DFT results

Task: estimate the DFT (r2SCAN) result for Ti3AlO (space group Cmcm) (remark: the magnetic order is undecided).
Answer: net spin moment 0.0 μB per atom

Q: What does strained cells' levels (r2SCAN, without spin-orbit coupling) give for Sr₅Bi₂O₂ (space group P4/mmm)?
A: The hole deformation potential is 3.2 eV.